Computed values

Sc2Zr2C3Cl2 (space group P-3m1) by r2SCAN+rVV10 → shear modulus 46 GPa, Young's modulus E 116 GPa
Hf6TiN8 (space group Fm-3m) by r²SCAN → shear modulus 185 GPa, Young's modulus E 448 GPa
Ga3Te2S (space group C2/m), (001) slab by r2SCAN+rVV10 → surface energy σ 0.12 J/m²
PaHfO4 (space group P2/c) by r²SCAN → incompressibility 158 GPa
NaCuO (space group I4/mmm) by HSE06 → calculated E_g (direct) 2.81 eV
BiAl5Si2Te4 (space group C2/m) by r²SCAN → r2SCAN electronic dielectric constant 8.77
InSnI3 (space group Pnma) by HSE06 → calculated bandgap energy 2.34 eV
ordered GaSb0.75As0.25 (space group P-43m), (100) slab by RPBE (remark: relaxed again to a volume 9% larger than its try's) → DFT-RPBE adsorption energy E_ads of H 0.57 eV
Hg4Ir4O13 (space group F-43m) by r²SCAN → cell volume per atom 12.5 Å3/atom
Cu3Ru4O12 (space group Im-3) by r2SCAN+U → heat of formation -1.09 eV atom⁻¹
CoIrZnAl (space group F-43m) by r²SCAN → net magnetic moment μ 0.00 μB per atom
Mn2TaWN4 (space group Pmmn) by r²SCAN → mass per unit volume 10.81 g/cc, energy above the convex hull of competing phases 42 meV atom⁻¹, cohesive energy per atom 5.97 eV atom⁻¹, DOS at E_F 0.32 per eV per atom
CaScAl3O7 (space group Cc) by a search for surface states (r2SCAN) (remark: a learned potential puts a cut that couldn't be used 0.14 J/m² lower) → calculated extension of empty surface states into the gap from the conduction band edge 0.60 eV, calculated intrusion of filled surface bands into the bulk gap 1.37 eV, calculated combined extension of occupied and unoccupied surface states into the gap 1.98 eV
Ge (space group P42/ncm) by r2SCAN+rVV10 → incompressibility 71 GPa; vs lab value: Ge (Fd-3m): bulk modulus = 77.2 GPa
RbPtGa6 (space group P4/mmm), (101) slab by r²SCAN → work function 2.97 eV
BiNbO4 (space group P2/c), zirconium dopant on a niobium site by a hydrogen-like model (on r2SCAN's band mass) (remark: a hydrogen-like estimate) → dopant acceptor ionization energy E_A − E_V 0.00 eV, min(E_T − E_V, E_C − E_T) for the deepest defect level 0.00 eV
Lu2Sn2O7 (space group Fd-3m) by r2SCAN+U → calculated bandgap energy 3.47 eV
MoSi2-type Au2Al by PBEsol → heat of formation -0.35 eV atom⁻¹; vs lab value: Au2Al (phase not stated): formation enthalpy = -0.361 eV/atom (298 K)
MnTiN2 (space group Pna2_1) by r²SCAN → largest atom-resolved magnetic moment 3.73 μB, magnetic polarization J 0.00 T, energetic preference for ferromagnetism over the lowest-lying alternative ordering -196 meV per magnetic atom
Mg14Rh6IrCu21 (space group P-1), (111) surface by r²SCAN (remark: on the IrCu20 side of (111), C next to Ir, H to Cu and Ir) → r2SCAN energy of CH4 fragments coadsorbed on neighboring sites -0.17 eV
full-Heusler MgPd2Sb by r²SCAN → net magnetic moment μ 0.00 μB per atom
Cu2RhSiSe4 (space group I-42m) by HSE06 → cell volume per atom 21.5 Å3/atom
Nb3Ge (space group P4/mmm) by r²SCAN → heat of formation -0.32 eV atom⁻¹
Sc16Ge11Te (space group P-4), compare: mixture by LDA → volume V calculated within the local density approximation (LDA) 19.06 Å3/atom, LDA formation energy -0.935 eV atom⁻¹, maximum local magnetic moment (LDA) 0.00 μB